DFT results

Crystal, System, Method, new Zr-N bond length in the product [Å]
"TiN(111), with a full layer of NH in the places of the next N", "reaction N-H* + ZrCp(NMe2)3 → N-Zr(C5H5)(NMe2)2* + HNMe2 (first ligand exchange), 0.93 nm² cell", r2SCAN+rVV10, 2.11